{"compound": "H:Si(001)-2×1", "system": "band of the Si-H stretch of SiH2 bonded to two Si (4 modes per cell) at the reacting site before the step H* + H* → H2(g) (with one atom from each of two neighbouring top atoms that aren't dimerised (SiH-H and SiH-H); each site atom also has an outer H), simulation cell of 2.4 nm²", "method": "r²SCAN+rVV10", "harmonic vibrational frequency (intensity-weighted average) [cm-1]": 2171, "anharmonic frequency (Morse estimate) [cm-1]": 2093, "harmonic freq. (deuterated, H → D) [cm-1]": 1560}
{"compound": "a-SiO₂ surface at a coverage of 4.1 OH/nm²", "system": "gain peak (mostly the O-H stretch of OH bonded to Si) in the infrared difference spectrum (after less before, reacting groups only, field normal to the surface, 20 cm-1 line width) of the step O-H* + O-SiMe2(NMe2)* → (O)2SiMe2* + HNMe2 (earlier: SiMe2(NMe2)2 binds at O-H and loses NMe2 as HNMe2), simulation cell of 1.5 nm²", "method": "r²SCAN+rVV10", "remark": "such values missed their lab check in r2SCAN+rVV10; one small patch, and a learned potential made the glass; the product may have lower forms", "harmonic wavenumber [cm-1]": 3841}